Simulation summary

According to r2SCAN meta-GGA, cubic lutetium zinc oxide Lu2ZnO4 in Fd-3m has a volume of 13.4 Å³/atom.